{"formula": "Al7Te10", "sg": "R32, No. 155", "xc": "r2SCAN+rVV10", "mean Bader charge on aluminum atoms [e]": 1.93, "mean Bader charge on tellurium atoms [e]": -1.32}
{"formula": "VIn3Mg2S8", "sg": "R-3m, No. 166", "xc": "r²SCAN", "ab-plane effective electron mass [mₑ]": 9.5, "m_e* along c [mₑ]": 3.2}
{"formula": "WOI2Br2", "sg": "C2/m, No. 12", "xc": "r2SCAN+rVV10", "ratio of bulk to shear moduli (K/G)": 1.62, "longitudinal speed of sound [km s⁻¹]": 3.01, "v_t [km s⁻¹]": 1.75, "average elastic wave velocity v_m [km s⁻¹]": 1.94, "T_Debye [K]": 190, "κ_ph,min [W/(m·K)]": 0.39}
{"formula": "LaSiP3", "sg": "P21/c, No. 14", "xc": "r²SCAN", "11 component of the elastic stiffness tensor in Voigt notation [GPa]": 118, "12 component of the elastic stiffness tensor in Voigt notation [GPa]": 39.2, "13 component of the elastic stiffness tensor in Voigt notation [GPa]": 47.2, "22 component of the elastic stiffness tensor in Voigt notation [GPa]": 104, "23 component of the elastic stiffness tensor in Voigt notation [GPa]": 37.6, "33 component of the elastic stiffness tensor in Voigt notation [GPa]": 97.7}